According to PET-OMAD-S (machine-learned potential), InBAlAs3 (Imm2) has a lowest optical phonon at the zone centre (negative if imaginary) of 54.72 cm⁻¹. According to SevenNet-0 (machine-learned potential), K4AsF (R-3m) (remark: doubtful: it relaxed to a cell whose proportions differ from the given one's by over 8%) has a lowest optical phonon at the zone centre (negative if imaginary) of -132.3 cm⁻¹.